Crystal; Symmetry; System; Method; Remark; Result
zinc oxide; -; H_i defect, charge +1, no free-carrier scattering, 1e20 defects/cm³, averaged over directions; PBEsol (partly with r2SCAN force constants) + T-matrix and Boltzmann transport; "the same calculation in r2SCAN missed its lab check on dopants that give free carriers; the defect's scattering is probably a little low; rough, as an atom is too loosely held to be harmonic"; κ_lat at room temperature with defect-induced IFC changes alone (defect mass set to zero) 27.7 W/(m K)
pair of identically oriented H-MoTe2 monolayers gliding over each other from AbA BcB to AbA CaC stacking; -; at +4% biaxial strain, sites lettered from the bottom, anions in capitals; DFT-LDA; not checked against measurements; "line energy of a shear domain wall in the Frenkel-Kontorova model 0.998 eV/nm; Frenkel-Kontorova tensile soliton energy 1.620 eV/nm; domain wall width w_tensile (FK model) 3.98 nm"
zinc telluride; -; Sn_Zn defect; r2SCAN+rVV10 with HSE06 band edges; spin-orbit coupling matters here, and is left out; "trap level Et − Ev (1+/2+) 0.64 eV; trap depth Ec − Et (1+/2+) 1.69 eV; trap level Et − Ev (0/1+) 1.05 eV; trap depth Ec − Et (0/1+) 1.28 eV"
cubic copper; Fm-3m, #225; Pd_Cu at the unstable stacking fault along the 1/6[11-2] slip path on (111); r2SCAN meta-GGA; not checked against measurements; "E_seg at the site nearest the fault plane, negative for binding -0.034 eV; change in fault energy per 1% of sites, estimated for a dilute random solid solution -1.3 mJ/m²"
amorphous Si3N4 surface with 4.3 NH2 nm⁻² and 4.3 NH nm⁻²; -; "reaction Mo(CO)6 → MoC6O6(NH2)* (in which the surface's Si-N bond parts, with what it took from the surface in brackets) at a full inhibitor layer of benzenethiol (bound by PhSH + NH2* → C6H5S* + NH3; 3.4 per nm²), less one molecule per cell,, 1.16 nm² cell, gas at 10 Pa"; transition-state theory on ωB97M-V//r2SCAN+rVV10; "not checked against measurements; its edge-sharing tetrahedra may be unusually reactive; one patch of a glass that a learned potential made; the product can fall back, so it assumes a further step that takes 1 s; the slab has a lower form; with estimated vibrations"; "log10 of the net turnover frequency in s⁻¹ at 150 °C, neglecting competing reactions -16.5; log10 of the net turnover frequency in s⁻¹ at 250 °C, neglecting competing reactions -13.4; log10 of the net turnover frequency in s⁻¹ at 350 °C, neglecting competing reactions -12.3"
silicon; -; W_i defect, charge +1, spin 1/2, about C3v symmetry, nucleus: Si with 4 Si at 2.34 to 2.38 Å and 1 W at 2.50 Å, 2.5 Å from the atom with the most spin; r2SCAN on HSE06 geometries; sensitive to the k-mesh; Voronoi spin population of the atom 0.004 electrons
surface reaction SiClN(CH3)2* → SiN(CH3)2* + Cl* on the Si-terminated MnP-type RhSi(011) surface (axes b < a < c); -; -; harmonic transition-state theory on optB88-vdW//rev-vdW-DF2; "the same calculation in rev-vdW-DF2 missed its lab check on barriers; no saddle, as the path falls straight to the products"; "log10 of the forward rate constant in s⁻¹ at 200 °C 9.5; log10 of the forward rate constant in s⁻¹ at 300 °C 10.3; log10 of the forward rate constant in s⁻¹ at 400 °C 10.8; log10 of the reverse rate constant in s⁻¹ at 300 °C, per site at unit coverages 12.1"
clean Mo(110); -; "reaction Ru(tmm)(CO)3 → Ru(tmm)(CO)2* + CO* (Ru(tmm)(CO)3 = tricarbonyl(trimethylenemethane)ruthenium) at a full inhibitor layer of acetic acid (bound by AcOH → C2H3O* + O* + ½ H2; 3.9 per nm²), 1.54 nm² cell"; rev-vdW-DF2//r2SCAN+rVV10; not checked against measurements; reaction energy with the products still adsorbed, referenced to the separated reactants -0.38 eV
an adlayer of PF3 on Rh(211); -; 1.07 nm² cell; rev-vdW-DF2; -; "electron work function at a surface coverage of 6.6 nm⁻² 5.90 eV; average Bader charge per adsorbate at a coverage of 6.6 nm⁻² 0.02 e"
the gas-phase dissociative electron attachment e⁻ + Fe(PF3)3 → Fe(PF3)2⁻ + PF3; -; -; B2GP-PLYP-D3(BJ)//ωB97X-D3(BJ); "not checked against measurements; spin-contaminated"; thermodynamic threshold (T = 0 K) 0.51 eV
hydroxylated m-HfO2(-111) slab with 2.3 singly coordinated and 2.3 bridge-bonded OH groups per nm² of surface; -; "surface O atom (bonded to 3 Hf, and to Si of the adsorbate; 1.2 Å below the adsorbate-free surface's top heavy atom) beside intact adsorbed SiF4, coverage 0.76 per nm²"; r2SCAN ΔSCF on r2SCAN+rVV10 geometries; its lab check passed, but had no case like this; "O 1s core ionization energy (relative to the vacuum level of the surface with no adsorbate, calibrated using one experimental peak) 535.79 eV; O 1s relative binding energy (substrate line set to zero) 0.58 eV; ΔBE_initial(O 1s) vs. substrate peak 0.02 eV; O 1s final-state shift vs. the substrate line 0.56 eV"
monoclinic zirconia; -; C_O-H_i complex, charge -1, on the O site with 4 Zr at 2.15 to 2.27 Å, atom: C with 1 H at 1.10 Å, 4 Zr at 2.19 to 2.26 Å and 5 O at 2.67 to 2.80 Å, part of the defect; r2SCAN ΔSCF; such values missed their lab check; initial-state contribution to the C 1s core-level shift relative to interstitial C in charge state +4 -9.59 eV
a single W adatom on one layer of pseudomorphic Ag on Ru(0001); -; -; r2SCAN+rVV10; the added element's arrangement is assumed; energy in the hcp hollow less that in the fcc hollow 0.019 eV
gas-phase reaction GaF3(NH2Me) → GaF3 + MeNH2; -; -; a collision-limit estimate on r2SCAN-D4//PBE0-D3(BJ); not checked against measurements; "upper bound on log10(k∞/s⁻¹) at 200 °C -1.1; upper bound on log10(k∞/s⁻¹) at 300 °C 2.2; upper bound on log10(k∞/s⁻¹) at 400 °C 4.4"
loss of one H atom from adsorbed COH to the Al/Ir-terminated IrAl(110) surface, leaving CO* and H*; -; -; harmonic transition-state theory on optB88-vdW//rev-vdW-DF2; "the same calculation in rev-vdW-DF2 missed its lab check on barriers; the saddle is mainly another motion than the bond's breaking"; "log10 of the forward rate constant in s⁻¹ at 200 °C 5.1; log10 of the forward rate constant in s⁻¹ at 300 °C 6.6; log10 of the forward rate constant in s⁻¹ at 400 °C 7.6; log10 of the reverse rate constant in s⁻¹ at 300 °C, per site at unit coverages -9.2"
NiSi; Pnma; (201) surface, outer planes as cut: Ni/Si/Ni/Ni at depths of 0.0/0.2/0.3/1.1 Å, axes: 5.2 × 3.4 × 5.6 Å; rev-vdW-DF2; not checked against measurements; "γ_surf (at mid-range chemical potentials) 2.57 J m-2; γ_surf (Si-poor limit) 2.51 J m-2; γ_surf (Si-rich limit) 2.64 J m-2"